1. NH4V(NH3)O(PO4) (#4): r²SCAN+U+rVV10 V atomic magnetic moment μ(V) 0.71 Bohr magnetons
2. RhIr2Ga3 (#123): DFT-r2SCAN bulk modulus K 234 GPa
3. MnTi3S6 (#148): DFT-r2SCAN elastic tensor component C11 141 GPa, elastic tensor component C12 26.4 GPa, elastic tensor component C13 24.4 GPa, elastic tensor component C33 88.4 GPa, elastic tensor component C44 36.0 GPa, elastic tensor component C14 -0.8 GPa
4. Zn4Be3Si3O12S (#218): DFT-r2SCAN modulus of rigidity 59.5 GPa, modulus of elasticity 156 GPa, Poisson's ratio 0.31, ρ 3.73 g/cm^3, B 136 GPa, A^U 0.09; vs measured: density = 3.59 g/cm³ (genthelvite, single crystal, natural crystal)
5. Ba2SrCaAg (P4/mmm): DFT-r2SCAN hyperbolic spectral bandwidth Δ(ħω) 0.00 eV, average interband ε₂ between 800 and 2500 nm 28
6. RbK3Pd2As2 (#6): r²SCAN+rVV10 Pd atomic magnetic moment μ(Pd) 0.16 Bohr magnetons
7. Ca2PdCu3As4 (#115): DFT-r2SCAN formation energy from the elements -0.61 eV per atom
8. RbSb(AsO4)2 (P-3): DFT-r2SCAN modulus of rigidity 22.9 GPa, modulus of elasticity 53.5 GPa, Poisson's ratio 0.17, ρ 4.18 g/cm^3, B 23.4 GPa, A^U 1.5